DFT results

- CuGe3P4 (space group Pmn21): r²SCAN mean net atomic charge of Cu from Bader analysis 0.29 e, mean net atomic charge of Ge from Bader analysis 0.69 e, mean net atomic charge of P from Bader analysis -0.59 e
- cubic Pb13Rh4Sr3 (space group Pm-3n, No. 223): r²SCAN mean net atomic charge of Sr from Bader analysis 1.38 e, mean net atomic charge of Rh from Bader analysis -0.76 e, mean net atomic charge of Pb from Bader analysis -0.09 e
- Ca5Al2P6 (space group Pbam): r²SCAN mean net atomic charge of Ca from Bader analysis 1.43 e, mean net atomic charge of Al from Bader analysis 2.06 e, mean net atomic charge of P from Bader analysis -1.88 e
- trigonal BaSr3Zn8 (space group P3m1, No. 156): r²SCAN mean net atomic charge of Ba from Bader analysis 0.99 e, mean net atomic charge of Sr from Bader analysis 1.24 e, mean net atomic charge of Zn from Bader analysis -0.59 e
- LiMnAs2O7 (space group P1): r²SCAN+U mean net atomic charge of Li from Bader analysis 0.92 e, mean net atomic charge of Mn from Bader analysis 1.94 e, mean net atomic charge of As from Bader analysis 2.87 e, mean net atomic charge of O from Bader analysis -1.23 e
- CaRh2Bi2 (space group P21/m): r²SCAN mean net atomic charge of Ca from Bader analysis 1.45 e, mean net atomic charge of Rh from Bader analysis -0.78 e, mean net atomic charge of Bi from Bader analysis 0.06 e
- monoclinic GeNiSc2 (space group P2_1/m, No. 11): r²SCAN mean net atomic charge of Sc from Bader analysis 1.53 e, mean net atomic charge of Ni from Bader analysis -1.44 e, mean net atomic charge of Ge from Bader analysis -1.62 e
- tetragonal GaPt9V2 (space group P4/mmm, No. 123): r²SCAN mean net atomic charge of V from Bader analysis 1.44 e, mean net atomic charge of Pt from Bader analysis -0.42 e, mean net atomic charge of Ga from Bader analysis 0.95 e
- Ti2FeNiIr2Ga2 (space group P-4m2): r²SCAN mean net atomic charge of Ti from Bader analysis 1.48 e, mean net atomic charge of Fe from Bader analysis -0.10 e, mean net atomic charge of Ni from Bader analysis -0.31 e, mean net atomic charge of Ir from Bader analysis -1.64 e, mean net atomic charge of Ga from Bader analysis 0.37 e
- triclinic CrF5MgS (space group P1, No. 1): r²SCAN+U mean net atomic charge of Mg from Bader analysis 1.79 e, mean net atomic charge of Cr from Bader analysis 2.05 e, mean net atomic charge of S from Bader analysis 0.02 e, mean net atomic charge of F from Bader analysis -0.77 e
- orthorhombic Au2Ca6Ga (space group Fmmm, No. 69): r²SCAN mean net atomic charge of Ca from Bader analysis 1.20 e, mean net atomic charge of Au from Bader analysis -2.52 e, mean net atomic charge of Ga from Bader analysis -2.14 e
- monoclinic Cu2F6Ni (space group C2/c, No. 15): r²SCAN+U mean net atomic charge of Cu from Bader analysis 1.42 e, mean net atomic charge of Ni from Bader analysis 1.52 e, mean net atomic charge of F from Bader analysis -0.73 e
- orthorhombic Au2NiPd3 (space group Cmmm, No. 65): r²SCAN mean net atomic charge of Ni from Bader analysis 0.40 e, mean net atomic charge of Pd from Bader analysis -0.05 e, mean net atomic charge of Au from Bader analysis -0.13 e
- tetragonal Al4Co5Cr (space group P4/mmm, No. 123): r²SCAN mean net atomic charge of Cr from Bader analysis 0.67 e, mean net atomic charge of Co from Bader analysis -1.73 e, mean net atomic charge of Al from Bader analysis 2.00 e
- tetragonal In4Mg5Sn (space group P4/mmm, No. 123): r²SCAN mean net atomic charge of Mg from Bader analysis 1.43 e, mean net atomic charge of In from Bader analysis -1.43 e, mean net atomic charge of Sn from Bader analysis -1.42 e
- La3Cu3Au2 (space group Cmcm): r²SCAN mean net atomic charge of La from Bader analysis 1.46 e, mean net atomic charge of Cu from Bader analysis -0.61 e, mean net atomic charge of Au from Bader analysis -1.27 e
- orthorhombic Au3Pd13 (space group Amm2, No. 38): r²SCAN mean net atomic charge of Pd from Bader analysis 0.03 e, mean net atomic charge of Au from Bader analysis -0.13 e
- rhombohedral NaO8Rh3Tl2 (space group R3m, No. 160): r²SCAN mean net atomic charge of Na from Bader analysis 0.88 e, mean net atomic charge of Tl from Bader analysis 1.32 e, mean net atomic charge of Rh from Bader analysis 1.44 e, mean net atomic charge of O from Bader analysis -0.98 e
- Nb2V3B6 (space group Cmmm): r²SCAN mean net atomic charge of Nb from Bader analysis 1.09 e, mean net atomic charge of V from Bader analysis 1.13 e, mean net atomic charge of B from Bader analysis -0.93 e
- tetragonal Hf2IrNi3Si4 (space group P-4m2, No. 115): r²SCAN mean net atomic charge of Hf from Bader analysis 1.77 e, mean net atomic charge of Ni from Bader analysis -0.98 e, mean net atomic charge of Ir from Bader analysis -2.14 e, mean net atomic charge of Si from Bader analysis 0.38 e
- MgTi8O16 (space group P1): r²SCAN+U mean net atomic charge of Mg from Bader analysis 1.74 e, mean net atomic charge of Ti from Bader analysis 2.30 e, mean net atomic charge of O from Bader analysis -1.26 e
- monoclinic PaSb2Se6Tl2 (space group C2/m, No. 12): r²SCAN+rVV10 mean net atomic charge of Tl from Bader analysis 0.57 e, mean net atomic charge of Pa from Bader analysis 2.06 e, mean net atomic charge of Sb from Bader analysis 1.06 e, mean net atomic charge of Se from Bader analysis -0.89 e
- monoclinic Au2InSn (space group Pm, No. 6): r²SCAN mean net atomic charge of Au from Bader analysis -0.74 e, mean net atomic charge of In from Bader analysis 0.75 e, mean net atomic charge of Sn from Bader analysis 0.73 e
- Sr2Au3In5 (space group Cmc21): r²SCAN mean net atomic charge of Sr from Bader analysis 1.37 e, mean net atomic charge of Au from Bader analysis -1.23 e, mean net atomic charge of In from Bader analysis 0.19 e
- tetragonal KPRu (space group P4/nmm, No. 129): r²SCAN+rVV10 mean net atomic charge of K from Bader analysis 0.71 e, mean net atomic charge of Ru from Bader analysis -0.06 e, mean net atomic charge of P from Bader analysis -0.65 e
- K3RuCl6 (space group P21/c): r²SCAN+rVV10 mean net atomic charge of K from Bader analysis 0.86 e, mean net atomic charge of Ru from Bader analysis 1.24 e, mean net atomic charge of Cl from Bader analysis -0.64 e
- Rb2NaMnBr6 (space group Fm-3m): r²SCAN+U+rVV10 mean net atomic charge of Rb from Bader analysis 0.88 e, mean net atomic charge of Na from Bader analysis 0.86 e, mean net atomic charge of Mn from Bader analysis 1.44 e, mean net atomic charge of Br from Bader analysis -0.68 e
- SrGe (space group Pnma): r²SCAN mean net atomic charge of Sr from Bader analysis 1.30 e, mean net atomic charge of Ge from Bader analysis -1.30 e
- monoclinic CaInIrZn (space group C2/m, No. 12): r²SCAN mean net atomic charge of Ca from Bader analysis 1.39 e, mean net atomic charge of Ir from Bader analysis -1.56 e, mean net atomic charge of Zn from Bader analysis 0.02 e, mean net atomic charge of In from Bader analysis 0.15 e
- SrSn4Te6 (space group P1): r²SCAN+rVV10 mean net atomic charge of Sr from Bader analysis 1.47 e, mean net atomic charge of Sn from Bader analysis 0.66 e, mean net atomic charge of Te from Bader analysis -0.69 e
- Y2FeNi3Ge4 (space group P-4m2): r²SCAN mean net atomic charge of Y from Bader analysis 1.74 e, mean net atomic charge of Fe from Bader analysis 0.14 e, mean net atomic charge of Ni from Bader analysis -0.56 e, mean net atomic charge of Ge from Bader analysis -0.49 e
- Ba3CaSn2O6 (space group P-3m1): r²SCAN mean net atomic charge of Ba from Bader analysis 1.53 e, mean net atomic charge of Ca from Bader analysis 1.56 e, mean net atomic charge of Sn from Bader analysis 1.15 e, mean net atomic charge of O from Bader analysis -1.41 e